First-principles data

Pd3AuNb2Te12 (palladium gold niobium telluride) [#6]
functional: r2SCAN+rVV10
magnetic moment per atom: 0.00 μB/atom

Pt2RhSi (platinum rhodium silicide) [#63]
functional: r²SCAN
ΔEf: -0.60 eV/atom

Ga3CrO6 (gallium chromium oxide) [#11]
functional: r2SCAN+U
magnetic moment per atom: 0.00 μB/atom

Li6CdTe4 (lithium cadmium telluride) [#227]
functional: r2SCAN+rVV10
V/N: 26.0 Å³ per atom